La4Lu3ScO12 (space group P-1) by HSE => volume 14.3 Å^3/atom
Na6H4IBr (space group C2/m) by PET-OMat-S (machine-learned potential) => volume 20.4 Å^3/atom
ZrCdGa2 (space group P4/mmm) by HSE => volume 18.3 Å^3/atom
BePbSb2 (space group I-42d) by HSE => volume 29.0 Å^3/atom
InGaSb2 (space group Pmc2_1) by PET-MAD-S 1.6 (machine-learned potential) => volume 31.9 Å^3/atom
AuPd2 (space group I4/mmm) by r²SCAN => volume 15.8 Å^3/atom
LaAgSi (space group I4_1md) by GGA-PBEsol => volume 23.0 Å^3/atom
ZrTiPdPtSi2 (space group I212121) by GGA-PBEsol => volume 17.5 Å^3/atom
ZrWO4 (space group Pc) by HSE => volume 11.0 Å^3/atom
Hg4CdSe2Te3 (space group Imm2), -0.5% biaxial strain in the (010) plane by HSE => volume 32.6 Å^3/atom
InGa5As6 (space group P31m), -1.5% uniaxial strain along [11-20] by GGA-PBEsol => volume 23.3 Å^3/atom
BaPbWO6 (space group P312), at 2 GPa by GGA-PBEsol => volume 15.9 Å^3/atom
Au2CdSnSe4 (space group I-42m) by LDA => volume 26.3 Å^3/atom
Ni2AgAl (space group Fmmm) by HSE => volume 12.8 Å^3/atom
TiIrGe (space group P-6m2), -0.75% uniaxial strain along [0001] by r²SCAN => volume 14.9 Å^3/atom
W4Nb3Mo (space group Cm), +0.75% biaxial strain in the (001) plane by GGA-PBEsol => volume 16.3 Å^3/atom